DFT results

initially unpassivated aluminum (100) surface with oxygen adsorbed to an areal density of 12.6 atoms/nm², reaction 1/2 O2(g) → O(surface), in-plane supercell area: 1.27 nm2 by RPBE//r2SCAN+rVV10 (remark: r2SCAN+rVV10 missed its lab check; a rebuilt layer, which a real surface needn't reach) => mean energy change of the reaction on going from zero to this coverage -4.29 eV, coverage-averaged reaction energy, 9.4 nm⁻² → this coverage -4.44 eV
initially unpassivated iridium (111) surface with hydrogen adsorbed to an areal density of 1.3 atoms/nm², reaction 1/2 H2(g) → H(surface), in-plane supercell area: 0.76 nm2 by r2SCAN+rVV10 (remark: this method missed its lab check) => mean energy change of the reaction on going from zero to this coverage -0.62 eV
Br/Ge(100), coverage 6.3 Br nm⁻², adsorbed on the clean p(2×2) buckled-dimer reconstruction, reaction HBr(g) → Br(surface) + 1/2 H2(g), in-plane supercell area: 1.28 nm2 by HSE06//r2SCAN+rVV10 (remark: r2SCAN+rVV10 missed its lab check on metals) => mean energy change of the reaction on going from zero to this coverage -1.23 eV
AlN(10-10), with one OH on each top Al and one H on each top N, after replacing 6.5 OH per nm² by Cl, reaction OH(surface) + HCl(g) → Cl(surface) + H2O(g), in-plane supercell area: 0.93 nm2 by HSE06//r2SCAN+rVV10 (remark: not checked against measurements; the starting surface has a lower form) => mean energy change of the reaction on going from zero to this coverage -0.03 eV, coverage-averaged reaction energy, 4.3 nm⁻² → this coverage 0.11 eV
initially bare Cu(111), after adsorbing 1.5 F per nm², reaction HF(g) → F(surface) + 1/2 H2(g), 0.66 nm² cell by r2SCAN+rVV10 (remark: this method missed its lab check) => mean energy change of the reaction on going from zero to this coverage -0.38 eV
initially unpassivated tungsten (110) surface with oxygen adsorbed to an areal density of 10.6 atoms/nm², reaction O(g) → O(surface), in-plane supercell area: 0.85 nm2 by r2SCAN+rVV10 (remark: this method missed its lab check) => mean energy change of the reaction on going from zero to this coverage -7.23 eV
β-Si$_{3}$N$_{4}$(0001) with 6.0 OH per nm² and 6.0 NH per nm², after exchanging 4.0 OH per nm² for F, reaction OH(surface) + HF(g) → F(surface) + H2O(g), in-plane supercell area: 1.50 nm2 by RPBE//r2SCAN+rVV10 (remark: not checked against measurements; the starting surface has a lower form) => mean energy change of the reaction on going from zero to this coverage -0.47 eV, coverage-averaged reaction energy, 2.0 nm⁻² → this coverage -0.46 eV
monolayer MoS2, after replacing 5.7 S per nm² by 2 O each, reaction S(surface) + 2 H2O(g) → 2 O(surface) + H2S(g) + H2(g), 1.40 nm² cell by RPBE//r2SCAN+rVV10 (remark: not checked against measurements; a rebuilt layer, which a real surface needn't reach) => mean energy change of the reaction on going from zero to this coverage 2.59 eV, coverage-averaged reaction energy, 2.9 nm⁻² → this coverage 2.18 eV